compound & symmetry & functional & calculated blueshift of the absorption onset from the bandgap [eV] & direct-transition absorption onset at α = 10 × 10⁴ cm⁻¹ [eV] & direct absorption coefficient at 589 nm [per μm] & ideal solar cell efficiency for a 0.5 μm thick absorber with direct absorption only [%] \\
\hline
Ba3HfS5 & I4/mcm & r²SCAN+rVV10 shifted to the HSE06 gap & 0.63 & 3.58 & 0.00 & 4.3 \\
C24H28N2 & P-1 & r²SCAN+rVV10 shifted to the HSE06 gap & 0.19 & 2.64 & 0.00 & 9.5 \\
BaAu2S2 & I41/amd & r²SCAN+rVV10 shifted to the HSE06 gap & 0.08 & 3.37 & 0.00 & 10.9 \\
V3O3(PO4)2 & P21/c & r²SCAN+U shifted to the HSE06 gap & 0.12 & 3.91 & 0.00 & 11.9 \\
Cu2MgTiS4 & I-42m & r²SCAN shifted to the HSE06 gap & 0.09 & 2.47 & 1.6 & 21.1 \\
orthorhombic Cu$_{8}$GeS$_{6}$ & - & r²SCAN shifted to the HSE06 gap & 0.23 & 2.64 & 1.2 & 19.4 \\
CaSn3S4 & Pm & r²SCAN+rVV10 shifted to the HSE06 gap & 0.18 & 1.64 & 27 & 21.7 \\
Pu$_{2}$AcRb$_{3}$S$_{6}$ & C2/m & r²SCAN+rVV10 shifted to the HSE06 gap & 0.47 & 3.88 & 0.00 & 7.0 \\
LiTl3Pa2Se6 & C2/m & r²SCAN+rVV10 shifted to the HSE06 gap & 0.30 & 4.00 & 0.00 & 13.9 \\
hexagonal tungsten silicide & - & r²SCAN shifted to the HSE06 gap & 0.79 & 1.51 & 33 & 6.2 \\
ordered Mg$_{0.5}$Cd$_{0.5}$O & Cm & r²SCAN shifted to the HSE06 gap & 0.04 & 3.26 & 0.00 & 12.6 \\
TiTh$_{2}$N$_{4}$ & Cmce & r²SCAN shifted to the HSE06 gap & 0.02 & 2.41 & 4.3 & 32.6 \\
PuSc$_{2}$Cs$_{3}$S$_{6}$ & C2/m & r²SCAN+rVV10 shifted to the HSE06 gap & 0.25 & 3.51 & 0.00 & 12.6 \\
NaK$_{5}$O$_{3}$ & C2/m & r²SCAN shifted to the HSE06 gap & 0.18 & 2.81 & 0.81 & 18.6 \\
2H-TaLiSe$_{2}$ & - & r²SCAN shifted to the HSE06 gap & 0.78 & 1.85 & 14 & 12.8 \\
Ni$_{2}$NaS$_{3}$ & P$\bar{3}$m1 & r²SCAN shifted to the HSE06 gap & 0.23 & 1.24 & 14 & 24.7 \\